{"compound": "In₂GaO₅H", "space_group": "Pmn2₁", "method": "HSE06", "calculated band-gap energy [eV]": 3.11}
{"compound": "rhodium gold zinc telluride (Rh₆Au₂Zn₆Te)", "space_group": "P4̄m2", "method": "r2SCAN", "enthalpy of formation [eV/atom]": -0.30}
{"compound": "strontium thioindate", "space_group": "Fddd", "method": "HSE06", "calculated band-gap energy [eV]": 3.22}
{"compound": "manganese iron silicide (MnFeSi₂)", "space_group": "P2₁", "system": "(201) facet", "method": "r2SCAN", "vacuum work function [eV]": 4.72}